Calculated properties

compound; symmetry; system; measured; functional; remark; result
Cl loss from adsorbed MoONCl2 to give MoONCl* and Cl* on β-Mo2N(001) with Mo/N termination; -; -; -; r2SCAN+rVV10//rev-vdW-DF2; this method puts whole depositions too far uphill; ΔE_r (each adsorbed species calculated separately) 0.07 eV
amorphous Al2O3 with 7.2 OH per nm²; -; "reaction O-H* + MoO2Cl2 → O-MoO2Cl* + HCl at a full inhibitor layer of trichloro(propyl)silane (bound by Si(nPr)Cl3 + H* → SiC3H7Cl2* + HCl; 2.7 per nm²), 1.11 nm² cell, gas at 10 Pa"; -; transition-state theory on optB88-vdW//r2SCAN+rVV10; "not checked against measurements; from a constrained structure, not a true saddle; one patch of a glass that a learned potential made; the separated products may be too high; the slab has a lower form; with estimated vibrations"; "log10(net TOF / s⁻¹) at 250 °C, without competing reactions -4.0; log10(net TOF / s⁻¹) at 400 °C, without competing reactions -3.4; log10(net TOF / s⁻¹) at 550 °C, without competing reactions -2.9"
bond scission of adsorbed SiCl3CH3 that gives CH3* and SiCl3* on the Si-terminated (10-12) surface of NbSi2; -; -; -; optB88-vdW//rev-vdW-DF2; "the same calculation in rev-vdW-DF2 missed its lab check; a lower path, on which other bonds change too, may exist; only an estimate, as no saddle converged"; "E_a from the adsorbed reactant 1.56 eV; transition-state energy referenced to the vapor-phase reactant 1.02 eV"
gaseous SiH(NSi2H6); -; name: (disilylamido)hydridosilicon; -; PBE0-D3(BJ)//ωB97X-D3(BJ); not checked against measurements; "vertical ionization energy 8.58 eV; ionization energy (adiabatic) 7.99 eV; EA (vertical) 0.62 eV; EA_ad 0.94 eV; anion vertical electron detachment energy (VEDE) 1.20 eV"
reaction Pt(CH3)3(Cp)* + H* → Pt(CH3)3* + CpH* on Si-terminated PtSi(011) (axes b < a < c); -; -; -; r2SCAN+rVV10//rev-vdW-DF2; "the same calculation in rev-vdW-DF2 missed its lab check; the path may rise further; a much lower path may exist; only an estimate, as no saddle converged"; barrier height from the separately adsorbed reactants 1.26 eV
bare Cu(111); -; "reaction [C8H20NSi]* + HfCp(NMe2)3 → NMe2* + [C8H20NSi]Hf(C5H5)(NMe2)2* (HfCp(NMe2)3 = (cyclopentadienyl)tris(dimethylamido)hafnium) at a full inhibitor layer of butyl(dimethylamino)dimethylsilane (bound by SiMe2(nBu)(NMe2) → SiC8H20N* + ½ H2; 1.3 per nm²), less one molecule per cell,, 1.48 nm² cell, gas at 10 Pa"; -; transition-state theory on r2SCAN+rVV10; "not checked against measurements; from a constrained structure, not a true saddle; with estimated vibrations"; "log10 of the attempt frequency for reaction from the adsorbed state in s⁻¹ at 250 °C 12.7; log10 of the surface reaction rate constant relative to the adsorbed state, k in s⁻¹, T = 250 °C -13.1"
amorphous InGaZnO_x (In/Ga/Zn molar ratio 4/2/3); -; "O atom (neighbours Ga at 1.98 Å (which has 6 O), In at 2.06 Å (5 O), In at 2.09 Å (5 O); 3.71 Å from the defect) at an O vacancy holding one H (charge +1; as H on metal; the missing O was bonded to 1 In, 1 Ga and 2 Zn; nearest metals Zn at 1.9 Å, Zn at 2.0 Å, Ga at 2.9 Å, Ga at 3.0 Å and In at 3.7 Å)"; -; r2SCAN; "such values missed their lab check; a learned potential made the glass; includes a lasting rearrangement of the glass"; "electric quadrupole coupling constant C_Q of the O-17 nucleus 5.64 MHz; η_Q 0.73"
MgAuGa; P-62m; r2SCAN structure; -; r2SCAN + Boltzmann transport with a constant mean free path; "this method missed its lab check; the mean Hall coefficient's sign depends on the scattering that is assumed; the bands' parts of the mean Hall coefficient nearly cancel, so unequal scattering could change even its sign"; "weak-field ordinary Hall coefficient at 295 K with the magnetic field along the a axis -0.436 ×10⁻¹⁰ m³/C; R_H (ordinary, B → 0, B ∥ c, T = 295 K, negative if electron-like) 0.294 ×10⁻¹⁰ m³/C; ordinary R_H at 295 K (low-field limit, directional average, negative if electron-like) -0.193 ×10⁻¹⁰ m³/C"
EI fragmentation SiH(NH2) + e⁻ → [NH2]⁺ + SiH + 2e⁻ (gas phase); -; -; -; CCSD(T)//ωB97X-D3(BJ); not checked against measurements; thermodynamic energy threshold E_thr at 0 K 15.62 eV
Rh65B35 (amorphous); -; melted and then quenched; -; r2SCAN on PBEsol geometries; "not fully relaxed; a learned potential made the glass"; "estimated proportion of the projected density of states (PDOS) at E_F due to Rh 98 %; estimated proportion of the projected density of states (PDOS) at E_F due to B 2 %"
Si0.5Ge0.5(100)-(2×1), with one H on each dimer atom; -; "O atom (in C5H11O2; bonded to C, and to Si of the surface) of reacted tBuCOOH (turned into C5H11O2 (with H from the slab, on Si)), coverage 0.82 per nm²"; -; HSE06 ΔSCF on r2SCAN+rVV10 geometries; "one random arrangement of the alloy; other products may be lower"; O 1s binding energy (referenced to the vacuum level of the adsorbate-free surface, calibrated to one measured line) 536.20 eV
zinc-blende GaSb; -; Zn substituting for Ga (ZnGa); GaSb (F-43m): defect level above the valence band 0.037 eV (for Zn, acceptor), defect level above the valence band 0.024 eV (for Zn, acceptor); r2SCAN+rVV10 with HSE06 band edges + a hydrogenic model with r2SCAN's band mass; "an unsure finite-size correction; spin-orbit coupling matters here, and is left out; this method missed its lab check"; "E(0/-) - E_VBM 0.02 eV; E_CBM - E(0/-) 0.86 eV"
clean Ru(0001); -; "band of the wag of CH2 bonded to C and three Ru (mixed with the twist of CH2 bonded to C and three Ru; antisymmetric deformation of CH3 bonded to C; one mode per cell) at the reacting site before the step Et* + H* → C2H6 (earlier: C2H6 dissociates at a bond to H), A_cell = 1.0 nm²"; -; r2SCAN+rVV10; -; band composition (share of the assigned motion) 44 %
zinc-blende InP; -; F substituting for P (FP), defect charge +2, F in a relaxed off-site position, scattering by free carriers excluded, 1e20 defects per cm³; -; r2SCAN + T-matrix and Boltzmann transport; "this method missed its lab check on dopants that give free carriers; the defect's scattering is probably a little low; rough, as a distortion around the defect is nearly unstable"; "mean phonon-defect scattering rate τ⁻¹ at 0.5 THz from the force-constant perturbation V_K alone 0.73 ns⁻¹; mean phonon-defect scattering rate τ⁻¹ at 1 THz from the force-constant perturbation V_K alone 62 ns⁻¹; mean phonon-defect scattering rate τ⁻¹ at 1.5 THz from the force-constant perturbation V_K alone 91 ns⁻¹; mean phonon-defect scattering rate τ⁻¹ at 2 THz from the force-constant perturbation V_K alone 62 ns⁻¹; mean phonon-defect scattering rate τ⁻¹ at 3 THz from the force-constant perturbation V_K alone 81 ns⁻¹"
amorphous In-Zn oxide (In:Zn = 1:3); -; "O atom (bonded to 3 Zn; 3.50 Å from the defect) at an O vacancy holding one H (charge -1; as H on metal; the missing O was bonded to 4 Zn; nearest metals Zn at 1.3 Å, Zn at 1.7 Å, Zn at 1.7 Å, Zn at 2.8 Å and In at 3.3 Å)"; -; r2SCAN; "not checked against measurements; a learned potential made the glass; it may ionize in a larger cell; metals trap two of the electrons, and in HSE06 such forms are almost never as stable as charge +1; includes a lasting rearrangement of the glass; without the cell's charged background, about 0.2 eV higher per unit of positive charge; with the core hole its sign may differ"; "initial-state O 1s core-level binding energy shift relative to the O average in the defect-free film -0.40 eV; O 1s binding energy shift without final-state effects, relative to the same atom in the absence of the defect 0.09 eV"
clean W(110); -; ordered monolayer of the phosphonic acid C6H6F9O3P (R-PO(OH)2 → RPO3H* + ½ H2, R = 1H,1H,2H,2H-perfluorohexyl), packing density 3.54 molecules/nm², 1 per supercell; -; optB88-vdW on rev-vdW-DF2 geometries; not checked against measurements; SAM formation energy per molecule vs the unfunctionalized surface and gas-phase precursor (negative if exothermic) -3.28 eV
gas-phase dissociative ionization e⁻ + WCp2H → WCp2 + H⁺ + 2 e⁻; -; -; -; ωB97M-V//ωB97X-D3(BJ); not checked against measurements; thermodynamic energy threshold E_thr at 0 K 16.44 eV
(2×1) Si(001) with H termination everywhere else; -; band of the umbrella of SiH3 bonded to Ge (2 modes per cell) at the reacting site after the step Si2H6(g) → SiH3* + SiH3* (at neighbouring atoms of two dimers in one row (bare Ge and bare Ge)), A_cell = 2.4 nm²; -; rev-vdW-DF2; the product may have lower forms; intensity-weighted band center in the harmonic approximation 835 cm⁻¹
gas-phase reaction Si(CH3)2(N(CH3)2)2 + Si(OH)2(OSiH3)2 → Si(CH3)2(N(CH3)2)(OSi(OH)(OSiH3)2) + HN(CH3)2; -; "second reactant: a molecular model of a geminal silanol; surface modeled: silica"; -; PW6B95-D3(BJ)//ωB97X-D3(BJ); not checked against measurements; Δ_rH(298 K) -84.1 kJ/mol
the aqueous equilibrium [WO(C2O4)(OH)2(H2O)] ⇌ [WO2(C2O4)(OH)(H2O)]⁻ + H⁺; -; ligand, in any protonation state: oxalate; -; LC-ωPBE-D3(BJ)/SMD//B3LYP-D4 with no outer waters and a literature proton hydration energy; "the same calculation in ωB97M-V/SMD missed its lab check; the method's mean absolute error on like measurements is 4.1 log units"; negative base-10 logarithm of the acid dissociation constant at 25 °C -3.7
amorphous InGaZnO_x (In/Ga/Zn molar ratio 1/2/1); -; "O atom (bonded to 1 In, 1 Ga and 1 Zn; to 2 In and 1 Ga without the defect; 2.75 Å from the defect) at an O vacancy holding two H (charge +2; as one H on metal and a hydroxyl; the missing O was bonded to 2 In, 1 Ga and 1 Zn; nearest metals Zn at 2.0 Å, Ga at 2.1 Å, In at 2.5 Å, In at 2.9 Å and Ga at 3.2 Å)"; -; LAK on r2SCAN geometries; "such values missed their lab check; a learned potential made the glass"; electric quadrupole coupling constant C_Q of the O-17 nucleus 3.33 MHz
alpha-Ga2O3; R-3c, no. 167; Gd substituting for Ga (GdGa); -; DD-RSH-CAM; "the carriers may be the host's own; a charge may not be stable; the host's gap may be too wide; 4f levels left out"; "E(2+/+) - E_VBM 1.07 eV; E_CBM - E(2+/+) 4.83 eV"
the aqueous cleavage of the Si-N bond of Si(OH)2-NH in the ring Si(OH)2NH(SiH2NH)2 (a cluster model of silicon nitride) by H3PO4; -; 3 further explicit waters, etchant at 1 mol/L, associative path; -; ωB97M-V/C-PCM//B3LYP-D4; "this method missed its lab check; the change with temperature is unreliable; ωB97M-V's Si-N barriers are far below those from measured etch rates"; "log10 of the Eyring rate constant per bond (s⁻¹) at 80 °C and 1 M etchant 6.3; log10 of the Eyring rate constant per bond (s⁻¹) at 160 °C and 1 M etchant 5.5"
Re; P63/mmc, no. 194; deformation-type intrinsic stacking fault (I2) on (0001), in-plane biaxial strain of −2% (negative = compressive); -; LDA on r2SCAN geometries; not checked against measurements; fault energy per unit area 236 mJ/m²